DFT results

According to DFT-PBEsol, polar orthorhombic HfO2 (space group Pca2_1) with 6.25% of the cations replaced by Nb and 3.12% of the anions replaced by N (zero stress, one Hf30Nb2O62N2 special quasirandom structure (SQS)) (remark: not checked against measurements) has a polycrystalline bulk modulus in the Hill approximation of 218 GPa and a Hill shear modulus, G_H of 112 GPa.